DFT results

KCu4Se3 (space group P4/mmm), V_{K}^0, vs. pure elements, 32 atoms/cell / PBEsol / formation energy E_f: 2.23 eV